Calculated properties

MoSe3TeW (Pmn21, no. 31), atomically thin sheet, 1 monolayer; PBE+D3(BJ); harmonic average of the effective mass of holes over crystal directions 0.596 m₀